N vacancy with added OH near the interface of Al2O3 on GaN(0001), 1.5 Å from the Al₂O₃/Ga-face GaN(0001) interface (interface 1), on the GaN side; r²SCAN (remark: one site in one model; the passivant doesn't stay bonded at the defect; this method missed its lab check); d(N-H), q = +2 1.016 Å; harmonic N-H stretching-mode wavenumber (q = +2) 3460 cm^-1; anharmonic N-H stretch vibration wavenumber, q = +2 3307 cm^-1; harmonic N-D stretch wavenumber at charge state +2 2528 cm^-1; anharmonic N-deuterium stretching vibrational frequency in the +2 charge state 2446 cm^-1